First-principles data

Compound	Symmetry	Method	Result
KBeScF6	P21/m, monoclinic	DFT (r2SCAN)	K 3p orbital occupancy per atom 6.0; K 3p-band center vs. VBM (occupied states) -9.01 eV; Sc 3d orbital occupancy per atom 1.0; Sc 3d-band center vs. VBM (occupied states) -2.37 eV; F 2p orbital occupancy per atom 5.6; F 2p-band center vs. VBM (occupied states) -1.52 eV
TlHIBr	R3m	DFT (r2SCAN)	r2SCAN band gap before spin-orbit correction 3.54 eV
CuNi5Te8	F-43m	DFT (r2SCAN)	ε2^inter(3 eV) 8.1; ε2^inter(5 eV) 7.3
YCoGa5	P4/mmm, tetragonal	DFT (r2SCAN)	Y 4d orbital occupancy per atom 2.5; normalized first moment of the occupied Y 4d projected density of states about EF -2.96 eV; Co 3d orbital occupancy per atom 8.0; normalized first moment of the occupied Co 3d projected density of states about EF -1.83 eV; Ga 4s orbital occupancy per atom 1.1; normalized first moment of the occupied Ga 4s projected density of states about EF -6.61 eV
ZrNi4Ga2Al	R-3m, rhombohedral	DFT (r2SCAN)	calculated VBM–CBM gap 0.00 eV
CuMnInTe3	Cm, monoclinic	r2SCAN+rVV10	copper electric field gradient (Vzz) 1.63 ×10²¹ V/m²; electric field gradient asymmetry η at the copper nucleus 0.91; size of the Cu NMR quadrupolar coupling CQ 8.68 MHz; Cu NQR frequency ν_NQR (highest line) 4.90 MHz; manganese electric field gradient (Vzz) -0.88 ×10²¹ V/m²; electric field gradient asymmetry η at the manganese nucleus 0.96
SrSc(BO3)2	R-3	DFT (r2SCAN)	wavelength of the reflectance dip 530 nm; reflectance R(λ_dip) 2 %
Ca2La	Cmcm	DFT (r2SCAN)	elastic constant C44 9.5 GPa; elastic constant C55 10.6 GPa; elastic constant C66 10.1 GPa
Y4SbAsS2	P2/m, monoclinic	DFT (r2SCAN)	bare conduction-electron plasma energy Ep 4.02 eV; smallest eigenvalue of the unscreened plasma frequency tensor 3.84 eV; lowest plasmon energy 16.50 eV; solar-weighted absorptance of an optically thick sample 58 %; T_vis of a 10 nm film 60 %; energy width ΔE of the hyperbolic window 0.00 eV
NaLi3(NH2)4	I-4	r2SCAN shifted to the HSE06 gap	refractive index perpendicular to the c axis at 589 nm 1.57; real part of the refractive index for E ∥ c at 589 nm 1.59
LaBS3	P21/m, monoclinic	r2SCAN with spin–orbit coupling	valence-band spin-splitting energy 0.00 meV; k-linear spin-splitting coefficient of the valence band 0.00 eV Å; spin splitting ΔCB 0.00 meV; conduction-band spin-splitting coefficient α 0.00 eV Å
Ni3Al	P63/mmc	DFT (r2SCAN)	nickel electric field gradient (Vzz) -2.50 ×10²¹ V/m²; electric field gradient asymmetry η at the nickel nucleus 0.37; size of the Ni NMR quadrupolar coupling CQ 9.80 MHz; Ni NQR frequency ν_NQR (highest line) 5.01 MHz; aluminum electric field gradient (Vzz) -0.30 ×10²¹ V/m²; electric field gradient asymmetry η at the aluminum nucleus 0.36